Simulation summary

With HSE06 hybrid DFT, we obtain for Ba4Cd2AsP3 in #8 a theoretical band gap E_g of 1.39 eV.
Calculations on HfMn2P2(1 0 0) surface in #139 (thickness t = 5.7 Å) with r2SCAN+rVV10 yield a theoretical band gap E_g of 0.00 eV.
Calculations on ordered Hg0.5Zn0.5S(11-20) surface in #160 (thickness t = 5.9 Å) with HSE06 hybrid DFT yield a theoretical band gap E_g of 2.51 eV.
Calculations on Ba2Sr2ZnHgBi4 in Cm with HSEsol yield a theoretical band gap E_g of 0.21 eV.